compound & system & theory & O–N bond length [angstrom] & r(O_ads–Zr_surf) [angstrom] & z − z(top heavy atom of the adsorbate-free surface) [angstrom] \\
\hline
OH-terminated m-ZrO$_{2}$(-111) (4.5 bridging OH nm⁻²) & O atom (bonded to N, and to Zr of the surface) of intact adsorbed N2O, adsorbed at a surface density of 0.75 × 10¹⁴ per cm² & r2SCAN+rVV10 & 1.19 & 2.60 & 0.9 \\